{"formula": "In0.25Ga0.75As/In0.1875Ga0.8125As on GaAs(110)", "xc": "HSE06+SOC", "barrier height for electrons going from In0.25Ga0.75As to In0.1875Ga0.8125As [eV]": 0.0476, "barrier height for holes going from In0.25Ga0.75As to In0.1875Ga0.8125As [eV]": 0.0329, "calculated band gap of In0.25Ga0.75As [eV]": 0.976, "calculated band gap of In0.1875Ga0.8125As [eV]": 1.06}
{"formula": "Pnma Mg2SiO4(100) on P-3m1 Ho2O2Se(01-11)", "xc": "r2SCAN+rVV10", "separation work [J/m²]": 0.937, "closest atomic contact across the interface [Å]": 1.94, "interfacial dipole [eV]": -0.423}